La2SiO4Se (Pbcm): calculated and measured properties

Density: expt.: 5.813 g/cm³ (orthorhombic, single crystal, 111 K, calculated from X-ray cell) | calculated: r2SCAN+rVV10 5.81 g/cm³; r²SCAN 5.74 g/cm³; HSE06 5.77 g/cm³